Simulation summary

| Crystal | Symmetry | Functional | Remark | ΔHf [eV per atom] |
|---|---|---|---|---|
| TiAg2Cs2Te4 | C222 | r2SCAN meta-GGA | - | -0.9 |
| ordered Ge0.75Si0.25 | Pmma | r2SCAN+SOC | - | 0.0 |
| Al3LaC3 | P6_3/mmc | DFT (PBEsol) | - | -0.2 |
| PtPdScY | Amm2 | PET-OMat-S (machine-learned potential) | - | -1.0 |
| Sn2As2STe4 | P-3m1 | HSE06 hybrid DFT | doubtful: it includes the strain energy of another functional's geometry | -0.1 |
| AlGaSrS4 | P4/nbm | DFT (PBEsol) | - | -1.3 |
| NiRhSi4 | R-3m | DFT-LDA | - | -0.5 |
| ZnCuAgBa | R3m | HSE06 hybrid DFT | doubtful: it includes the strain energy of another functional's geometry | -0.1 |
| CaTiF6 | Fm-3m | r2SCAN+rVV10+SOC | - | -3.9 |
| Al8YLa3 | P3m1 | PET-OMat-S (machine-learned potential) | - | -0.5 |
| Mn3PtC | P-4m2 | DFT (PBEsol) | - | -0.2 |
| HfCu3Se4 | P-43m | r2SCAN-L | - | -0.6 |
| ThCs2Cl4Br2 | C2/m | SevenNet-0+D3(BJ) (machine-learned potential) | - | -2.3 |
| SrAuSn2Si | I4mm | r2SCAN meta-GGA | - | -0.4 |
| PbAgSeI | R3m | PET-MAD-S 1.6 (machine-learned potential) | - | -0.5 |
| CoRu3Nb2 | R-3m | MACE-MPA-0 (machine-learned potential) | - | -0.1 |